{"compound": "HfO2 (monoclinic, (001) orientation) on SiO2 (amorphous)", "system": "Si atom (bonded to 1 F at 1.67 Å and 2 O at 1.70 to 1.86 Å; bonded to the added F; 1.8 Å into the amorphous SiO2 from the interface) at an O vacancy with added 2 F (charge -2; 0.2 Å into the amorphous SiO2 from the interface) in a stack", "method": "HSE06 hybrid DFT", "remark": "one small model of the interface; atoms move off their sites", "IAO atomic charge of silicon in the electronic ground state [e]": 0.85}
{"compound": "tetragonal (P42/nmc) Hf0.5Zr0.5O2 with Sc on 6.25% of the cation sites and Cl on 3.12% of the anion sites", "system": "stress-free, one quasi-random Hf15Zr15Sc2O62Cl2 cell", "method": "r2SCAN+rVV10", "remark": "the tetragonal cell is distorted, and is tetragonal only on average", "average Bader charge of Sc [e]": 2.09, "average Bader charge of Hf [e]": 2.72, "average Bader charge of Zr [e]": 2.69, "average Bader charge of O [e]": -1.35, "average Bader charge of Cl [e]": -0.70}
{"compound": "ordered Hf0.5Zr0.5O2", "space_group": "No. 7", "system": "nearest-neighbor Sc(Hf)–Sc(Hf) pair, polar orthorhombic phase, Hf and Zr in alternate (001) planes, charge -1, spin 1/2, about C1 symmetry, nucleus: Zr with 7 O at 2.04 to 2.25 Å, 2.25 Å from the atom with the most spin", "method": "r2SCAN on HSE06 geometries", "remark": "this charge is never the stable one; the isotropic part is numerically unsure by about 3 MHz; the isotropic part lacks core polarization; in a test radical the isotropic part was over 25% off the all-electron value", "⁹¹Zr Fermi contact term A_iso [MHz]": 7.94}
{"compound": "otherwise clean silicon (001) surface with (2×1) terraces separated by rebonded SB steps", "system": "reaction GeH3* → GeH2* + H* (decomposition of an adsorbed fragment; the group's H moves to a surface Si atom that is two bonds from its site, and its Ge atom bonds to a surface Si atom that is bonded to its site) at two neighbouring rebonded atoms at a step's foot (Si-GeH3 and Si-H), 4.73 nm² cell", "method": "RPBE//r2SCAN+rVV10", "remark": "not checked against measurements; a bare dimer is flat rather than buckled in some state; its electronic state is in doubt; the steps were kept buckled, though a level form with spins is lower in some methods", "ΔE_rxn [eV]": -0.47}
{"compound": "shorted thin-film capacitor of wurtzite-structured Al0.75Y0.25N(0001) with Hf-terminated HfN(111) as top and bottom electrodes", "system": "8 cation planes thick, ordered alloy with zigzag chains of the rarer cation, rock-salt HfN strained to fit the film, abrupt single-domain model, at the interface that the polarization points toward", "method": "r2SCAN+rVV10", "remark": "not checked against measurements", "areal density of contacts between nitrogen in the film and hafnium in the electrode [per nm²]": 2.7, "length of the shortest contact between nitrogen in the film and hafnium in the electrode [Å]": 2.41, "average N(film)–Hf(electrode) contact distance [Å]": 2.41, "areal density of contacts between aluminum in the film and hafnium in the electrode [per nm²]": 24.2, "length of the shortest contact between aluminum in the film and hafnium in the electrode [Å]": 2.95, "average Al(film)–Hf(electrode) contact distance [Å]": 3.06}
{"compound": "wurtzite AlN", "space_group": "No. 186", "system": "nearest-neighbor Ga(Al)–V(Al) pair, net spin 1 μB at charge -2 and 0 μB at charge -3, in a metastable form at charge -2", "method": "HISS", "remark": "such values missed their lab check", "E_rel (q = -2, from the q = -3 geometry) [eV]": 0.86, "Huang–Rhys factor S for relaxation in charge state -2 from the geometry of charge state -3": 16, "effective vibrational energy ħΩ of the charge -2 state along the -2/-3 configuration coordinate [meV]": 46, "E_rel (q = -3, from the q = -2 geometry) [eV]": 0.90, "Huang–Rhys factor S for relaxation in charge state -3 from the geometry of charge state -2": 16, "effective vibrational energy ħΩ of the charge -3 state along the -2/-3 configuration coordinate [meV]": 48}
{"compound": "initially bare 4H-SiC(11-20), after adsorbing 1.9 Br per nm²", "system": "reaction Br(g) → Br(surface), 1.07 nm² cell", "method": "RPBE//r2SCAN+rVV10", "remark": "r2SCAN+rVV10 missed its lab check on metals", "mean reaction energy between zero coverage and this coverage [eV]": -2.49}
{"compound": "polar orthorhombic HfO2", "space_group": "No. 29", "system": "Sc(Hf) center, charge +1, spin 1, about C1 symmetry, nucleus: O with 1 Sc at 2.15 Å and 2 Hf at 2.23 to 2.25 Å, with the most spin, mean of 2 alike", "method": "HSE06 hybrid DFT", "remark": "a lower, rearranged state exists; the electron may be partly the host's own", "Fermi contact hyperfine coupling a_iso of ¹⁷O [MHz]": -23.8, "¹⁷O dipolar hyperfine coupling T (A∥ = a_iso + 2T) [MHz]": -60.7, "¹⁷O C_Q [MHz]": -13.8, "EFG asymmetry parameter η": 0.06, "site spin magnetisation (Voronoi-cell integration) [electrons]": 0.813, "l = 0 projected spin population in the atom's PAW sphere [electrons]": 0.012}
{"compound": "HF2⁻-induced splitting of the Si–N bond of the water-solvated silicon nitride cluster Si(OH)3-NHSi(NH2)3", "system": "3 further explicit waters, etchant at 1 mol/L, associative path", "method": "r2SCAN-D4/SMD//B3LYP-D4", "remark": "this method missed its lab check; ωB97M-V's Si-N barriers are far below those from measured etch rates", "Gibbs energy of activation at 25 °C taken as the largest increase from the reactants or any preceding minimum [kJ mol⁻¹]": 62.9, "log10 k (Eyring, per bond, k in s⁻¹, 25 °C, 1 M etchant)": 1.8}
{"compound": "AlSb", "space_group": "No. 216", "system": "Zr(Al) center, charge +1, no free-carrier scattering, 1e20 defects/cm³", "method": "r2SCAN + T-matrix and Boltzmann transport", "remark": "this method missed its lab check on dopants that give free carriers; the defect's scattering is probably a little low", "average rate of phonon scattering by defects at 0.5 THz [ns⁻¹]": 0.20, "average rate of phonon scattering by defects at 1 THz [ns⁻¹]": 5.4, "average rate of phonon scattering by defects at 1.5 THz [ns⁻¹]": 140, "average rate of phonon scattering by defects at 2 THz [ns⁻¹]": 84, "average rate of phonon scattering by defects at 3 THz [ns⁻¹]": 51}
{"compound": "polar orthorhombic (Pca21) ZrO2", "system": "(011) film at -1% biaxial strain, uniform polarization reversal with oxygen crossing the cation planes, through Pbcm", "method": "r2SCAN meta-GGA", "remark": "not checked against measurements", "ferroelectric switching barrier [meV per formula unit]": 141.6, "spontaneous polarization P_s (half the switched charge along c) [μC/cm2]": 66.5}
{"compound": "splitting of the Mo–N bond of MoO2(OH)-NHMoO2OH (a molecular model of the oxidised surface of molybdenum nitride) on reaction with H3PO4 in water", "system": "3 further explicit waters, etchant at 1 mol/L, a path on which the metal first binds the new group", "method": "r2SCAN-D4/SMD//B3LYP-D4", "remark": "this method missed its lab check; the change with temperature is unreliable; rough, as its top isn't a saddle; the metal has fewer neighbors than in many solids, so may react far more easily than its film; the metal may hold too few waters; ωB97M-V's barriers on metals are below measured ones; forms with a further bridge, which can be much lower, were left out", "log10 k (Eyring, per bond, k in s⁻¹, 80 °C, 1 M etchant)": 10.0, "log10 k (Eyring, per bond, k in s⁻¹, 160 °C, 1 M etchant)": 10.0}